Computed values

[MACE-MPA-0 (machine-learned potential)] CuPt-ordered Ga0.5Al0.5As: lowest Γ-point phonon frequency excluding acoustic modes (imaginary reported as negative) = 70.57 1/cm